Simulation summary

Task: estimate the r²SCAN result for substitutional P on the Te site next to a vacancy on the Te sublattice in CdTe (cadmium(II) telluride) (charge +1) (remark: such values missed their lab check, which had only other elements).
Answer: initial-state shift in Cd 3d core-electron binding energy (ΔCEBE) from its perfect-crystal value, for a single atom 5.7 Å from the defect center 0.69 eV, mean initial-state Te 3d binding energy shift of 2 atoms at 6.0 Å from the defect centre, relative to the pristine crystal 0.06 eV, mean initial-state Te 3d binding energy shift of 2 atoms at 6.1 Å from the defect centre, relative to the pristine crystal 0.06 eV, mean initial-state Te 3d binding energy shift of 4 atoms at 6.2 Å from the defect centre, relative to the pristine crystal 0.40 eV, initial-state shift in Te 3d core-electron binding energy (ΔCEBE) from its perfect-crystal value, for a single atom 6.9 Å from the defect center 0.03 eV and initial-state shift in Te 3d core-electron binding energy (ΔCEBE) from its perfect-crystal value, for a single atom 7.0 Å from the defect center 0.41 eV